formula, symmetry, system, theory, electron affinity [eV]
Sr2HgAsSb, "Cmc2_1, No. 36", "(010) surface plane, 16.7 Å thick film", GGA-PBEsol, 2.38